Calculated properties

r2SCAN predicts that Sc₆Zr₂O (P3̄m1, No. 164) has a largest atomic magnetic moment of 0.89 μ_B, a saturation magnetization of 0.00 T and a spin polarization ratio at the Fermi energy (absolute value) of 0.00 %.
B3LYP gives ZnInPS (R3m, No. 160) a computed band-gap energy of 1.79 eV.
r2SCAN predicts that walstromite (BaCa₂Si₃O₉) has a calculated density of 3.71 g/cc, a formation energy ΔEcp relative to the most competing phases of -8 meV atom⁻¹ and an E_coh per atom of 6.33 eV/atom. Experimentally, BaCa2Si3O9 (P-1) has a density of 3.67 g/cm³ (walstromite, natural, specific gravity).
r2SCAN gives Mn₃FeSi₄ (R3, No. 146) a mean atomic volume of 11.6 Å3/atom.
r²SCAN+rVV10 gives Sc₂SiSe (Cmcm, No. 63) a mean atomic volume of 19.0 Å3/atom.
r2SCAN gives BaPt4As6 (C2/c) a calculated density of 10.25 g/cc, a formation energy ΔEcp relative to the most competing phases of -49 meV atom⁻¹ and an E_coh per atom of 4.58 eV/atom.
r2SCAN gives Ba2Nb5O9 (P4/mmm) a calculated density of 6.86 g/cc, a formation energy ΔEcp relative to the most competing phases of -11 meV atom⁻¹, an E_coh per atom of 6.68 eV/atom and a DOS(EF) of 0.14 per eV per atom.
r2SCAN gives a Ti₄BN₂(023) slab (Cmcm, No. 63) a surface energy γ of 2.40 J/m².
r²SCAN+rVV10, against HSE06's band edges gives the point defect Fe(V) in V₂O₅ (C2/m, No. 12) a donor ionization energy ΔED from the conduction band edge of 2.11 eV, an acceptor energy level EA measured from the top of the valence band of 2.08 eV, a depth of the defect's deepest level from the nearer band edge of 1.05 eV, a defect emission peak energy of 1.29 eV and a classical carrier capture barrier ΔEb of 0.52 eV.
r2SCAN predicts that Ca₃La₂Ag₃NbF₁₈ (Pm, No. 6) has an E_form of -3.41 eV/atom.
RPA, on RPBE's structures gives an ordered BeSn₀.₅Si₀.₅As₂(100) slab (I4̄, No. 82) a RPA adsorption energy of CO of -0.71 eV.
r²SCAN+rVV10 predicts that orthorhombic GeS has a shear elastic modulus of 24 GPa and an elastic modulus (E) of 56 GPa.
the study of a defect (r²SCAN, along one configuration coordinate) predicts that the point defect In(Nb) in ordered LiTa₀.₅Nb₀.₅O₃ (R3, No. 146) has a full width at half maximum of the defect emission at 300 K of 0.73 eV and a defect electron-phonon coupling strength (Huang-Rhys S) of 26.2.
the study of adsorption in HSE06+D4 (starting from r²SCAN's structures) gives a SrPd₂Zn₂(001) slab (I4/mmm, No. 139) a ΔE_H* (HSE06+D4) of -0.513 eV.
RPBE predicts that ErPd₂Si₂ (I4/mmm, No. 139) has a RPBE ΔE_ads(*H) of -0.26 eV.
r²SCAN+U+rVV10 predicts that Ni₅ZrO₄(BO₃)₂ (Pmc2₁, No. 26) has an E_form of -2.01 eV/atom.